Simulation summary

* Σ59 (7-13)[11-2] symmetric tilt grain boundary in rock-salt ZrN: RPBE (remark: not checked against measurements) work of separation per unit area 1.63 J/m^2
* Ir/O/Ir sandwich with fcc (001) leads and an O coverage of 6.8 atoms/nm², listed from the bottom up, close-packed rows parallel: RPBE (remark: the same calculation in r2SCAN missed its lab check; an idealized interface) minimum work of separation 2.63 J/m^2
* Σ13 (431)[-111] symmetric tilt grain boundary in fluorite CoSi2: r²SCAN (remark: not checked against measurements; may include another fault beside the boundary; a lower structure may exist) work of separation per unit area 2.92 J/m^2
* fcc Rh Σ99 STGB (tilt axis [1-10], boundary plane (557)): r²SCAN (remark: not checked against measurements) work of separation per unit area 3.72 J/m^2
* Σ59 (7-13)[11-2] symmetric tilt grain boundary in diamond-cubic Ge: r²SCAN (remark: not checked against measurements; the cut leaves faces that lie above the crystal's plain ones) work of separation per unit area 1.83 J/m^2
* Σ9 (221)[1-10] symmetric tilt grain boundary in CsCl-type NiAl: RPBE (remark: not checked against measurements; a lower structure may exist; the cut leaves faces that lie above the crystal's plain ones) work of separation per unit area 3.27 J/m^2
* (11-25) twin interface in TaN (WC type): RPBE (remark: not checked against measurements) work of separation per unit area 3.10 J/m^2
* Σ9 (221)[1-10] symmetric tilt grain boundary in bcc Mo: r²SCAN (remark: not checked against measurements) work of separation per unit area 4.32 J/m^2
* the Σ9 (221)[1-10] symmetric tilt grain boundary in CsCl-type RhAl: RPBE (remark: not checked against measurements) work of separation per unit area 2.56 J/m^2
* Σ5 (430)/(100)[001] asymmetric tilt grain boundary in rock-salt TiN: PBEsol (remark: not checked against measurements) work of separation per unit area 2.06 J/m^2
* the (-221) twin boundary in monoclinic HfO2: HSE06 (remark: not checked against measurements; may depend on the cell's size) work of separation per unit area 1.38 J/m^2
* Σ11 (77-1)/(-5-57)[1-10] asymmetric tilt grain boundary in diamond-cubic C: HSE06 (remark: not checked against measurements; a lower structure may exist) work of separation per unit area 7.46 J/m^2